DFT results

ordered WSe$_{0.5}$Te$_{1.5}$ (No. 8), atomically thin sheet, 3 layers / HSE06 (remark: doubtful) / electron affinity: 3.37 eV